Within r²SCAN, the (010) facet of Bi4ZnO9 (space group P2/c, no. 13) is found to have an ionisation energy of 7.5 eV. Within r2SCAN+rVV10, LaAl2Ge2 (space group P-3m1) is found to have an elongation of the Wulff shape of 1, a flatness of the Wulff polyhedron of 1.048, a Wulff area ratio A_{hkl}/A_total for the dominant form of 28 %, an area-averaged γ of the equilibrium crystal shape (ECS) of 0.94 J/m2, an energy of formation for a particle 5 nanometres in size of -0.384 eV per atom and a sphericity (Wulff construction) of 0.93. YHg8Cd7O16 (space group C2/m, no. 12) was studied in HSE, where its D_calc equals 8.44 g cm⁻³ and its formation energy with respect to competing phases equals 29 meV per atom. Within r2SCAN+rVV10, Sc3ZrO (space group Cm) is found to have a net magnetization of 0.0 Bohr magnetons per atom.